Computed values

At the r2SCAN level, BiSc<sub>6</sub>Se<sub>4</sub> (Cmcm, No. 63) shows a formation enthalpy of -1.47 eV atom⁻¹.
At the r2SCAN level, the (11-1) YBiO<sub>4</sub> surface (P2/c, No. 13) shows a γ<sub>surf</sub> of 0.88 J/m^2.
At the r2SCAN level, the (321) surface of Hf2Ni (I4/mcm) (no spin) shows a γ<sub>surf</sub> of 2.16 J/m^2.
According to r2SCAN, the (010) Ca<sub>2</sub>Cu<sub>2</sub>Si surface (C2/c, No. 15) has a γ<sub>surf</sub> of 0.91 J/m^2.
At the r2SCAN level, the (101) surface of Ti2NbSi (P42/n) shows a γ<sub>surf</sub> of 2.33 J/m^2.
At the r2SCAN+rVV10 level, LiSnSe<sub>2</sub> (Cm, No. 8) shows a modulus of rigidity (G) of 12 GPa and a Young's modulus (Y) of 32 GPa.
At the r2SCAN+DMFT on the frontier bands at 600 K level, HfV<sub>2</sub>O<sub>6</sub> (Pbcn, No. 60) (bands: r2scan, kelvin: 600) shows an instantaneous local magnetic moment along one axis from DMFT on the frontier bands of 1 μB.
At the AFQMC on cohesion (with the RPA's size correction) level, WN2 (P6422) shows an AFQMC atomization energy per atom of 6.22 eV atom⁻¹ and a correlation share of E<sub>coh</sub> of 59 %.
According to r2SCAN+rVV10, ScAs3Te6 (P21/m) has a bulk elastic modulus of 32 GPa.
According to r2SCAN, ScMnSi2 (Pbam) has a formation enthalpy of -0.59 eV atom⁻¹.
According to r2SCAN, Ti<sub>4</sub>ZnBi<sub>2</sub> (I4/mcm, No. 140) has a bulk elastic modulus of 79 GPa.
According to the RPA on a second structure type (on r2SCAN's orbitals), LiZrAs (P4/nmm, No. 129) has a relative energy ΔE of the half-Heusler structure (RPA) of 387 meV per atom and an absolute RPA energy difference from the half-Heusler structure of 387 meV per atom.
At the r2SCAN level, MnNi<sub>4</sub> (I4/m, No. 87) shows a highest magnetic moment on any atom of 3.56 μB, a saturation magnetic polarisation J<sub>s</sub> of 1.36 T, an unsigned degree of spin polarisation at E<sub>F</sub> of 58 % and a ferromagnetic stabilization energy relative to the lowest competing magnetic order of 56.6 meV per magnetic atom. Experiment gives Ni0.8Mn0.2 (alloy) an ordered moment of 0.98 μB (for Mn, 96 K, in 20 kOe field, neutron diffuse scattering) and a saturation moment per atom of 0.43 μB (96 K, at elevated temperature, not extrapolated to 0 K, magnetization).
According to r2SCAN+U, CaLaFeTaO<sub>6</sub> (Pc, No. 7) has a magnetization M of 0.00 Bohr magnetons per atom.
According to HSE06, tetragonal SrWO<sub>4</sub> has a calculated band gap of 6.18 eV.
At the r2SCAN level, BaCo<sub>2</sub>Al<sub>9</sub> (P6/mmm, No. 191) shows a cell volume per atom of 17.7 A^3/atom.